{"formula": "wolfram", "sg": "Pm-3n, #223", "case": "A15-type structure, fully relaxed shear deformation in the (001)[110] system", "xc": "r²SCAN", "remark": "past the first instability in r2SCAN", "bond length d of the most stretched W–W pair at a shear strain of 28% [angstrom]": 3.117}